Task: estimate the optB86b-vdW result for a bilayer of α-In₂Se₃-type Al₂Te₃ (fourfold side down) on α-In₂Se₃-type Al₂Te₃ (fourfold side up) sliding from AcBbA BcCaB to AcBbA CaAbC stacking (sites lettered from the bottom, anions in capitals) (remark: not checked against measurements; sensitive to the choice of valence shells; a change to the β form may be easier than sliding).
Answer: energy barrier for interlayer sliding 19.49 meV per unit cell and interlayer slip barrier per unit interface area 1.346 meV Å⁻²